First-principles data

crystal  case  theory  remark  result
PtS2 (0001) with a 6H SiC (0001)B overlayer  -  r²SCAN+rVV10 with HSE06 band edges  -  band offset VBM(SiC) − VBM(PtS2) 0.09 eV; band offset CBM(SiC) − CBM(PtS2) 1.81 eV
Y in contact with SiGe (110)  -  r²SCAN with HSE06 band edges  -  φBn 0.51 eV; φBp 0.53 eV
CoPt (001)/Ir2P (100) junction  -  r²SCAN+rVV10  -  work of separation W_sep 6.19 J/m^2; minimum distance across the interface d_min 2.55 Å; contact potential difference (CPD) -0.76 eV
CaO2 (001)/HgCdTe2 (001) [zincblende (100)] junction  -  r²SCAN+rVV10  -  work of separation W_sep 0.33 J/m^2; minimum distance across the interface d_min 2.72 Å; interface dipole (ID) -0.01 eV
HfOs in contact with H-terminated diamond (110)  -  r²SCAN  -  interfacial energy per unit area (γ_int) 1.77 J/m^2
In_Si substitutional impurity at the WSi2(110)∥Si(111) interface  0.49×10¹⁴ atoms/cm²  r²SCAN  the contact is strongly strained; an idealized interface; this method failed its lab check  E_seg (from bulk Si) -0.98 eV; interfacial segregation energy relative to bulk WSi2 -2.37 eV
Al0.5Ga0.5As0.5625Sb0.4375–InAlP (In content 75%) heterointerface, coherently strained to (110)-oriented In0.75Al0.25P  -  HSE06 + SOC  -  band offset CBM(In0.75Al0.25P) − CBM(Al0.5Ga0.5As0.5625Sb0.4375) -0.218 eV; band offset VBM(Al0.5Ga0.5As0.5625Sb0.4375) − VBM(In0.75Al0.25P) 0.835 eV; theoretical bandgap of Al0.5Ga0.5As0.5625Sb0.4375 1.341 eV; theoretical bandgap of In0.75Al0.25P 1.958 eV
InSe (0001) [P-6m2]/La2O2S (0001) junction  -  r²SCAN+rVV10  -  work of separation W_sep 0.41 J/m^2; minimum distance across the interface d_min 3.38 Å; interface dipole (ID) -0.10 eV
monolayer α-In2Se3 (tetrahedral In down) on Pt(110)  -  r²SCAN+rVV10 with HSE06 band edges  the sheet didn't stay whole; this method failed a lab check: a barrier's change between two contacts, against spectra  φBn 0.114 eV; φBp 1.423 eV
I4/mmm TiAl3(101) on P212121 BaSiO3(001)  -  r²SCAN+rVV10  -  minimum distance across the interface d_min 1.87 Å; interface dipole (ID) 3.60 eV
Fm-3m PbS(100) on R-3m RbLaSe2(10-11)  -  r²SCAN+rVV10 with HSE06 band edges  -  band offset VBM(PbS) − VBM(RbLaSe2) 1.01 eV
CdP2 (100)/InGaN2 (010) [wurtzite (10-10)] junction  -  r²SCAN+rVV10  -  work of separation W_sep 1.58 J/m^2; minimum distance across the interface d_min 2.20 Å; interface dipole (ID) -0.34 eV